DFT results

r2SCAN predicts that W_Al substitutional defect at the Σ11 (113)/[1-10] symmetric tilt GB in L1₂ Al3Sc (0.9 solute atoms/nm²) (remark: not checked against measurements) has a segregation energy from the same sort of site in bulk Al3Sc (negative if bound) at the most stable site of -0.17 eV.